Ta3Ge2Si in P-3m1
functional: DFT-PBE
density of states within about 0.2 eV of the Fermi level: 0.653 states/eV per atom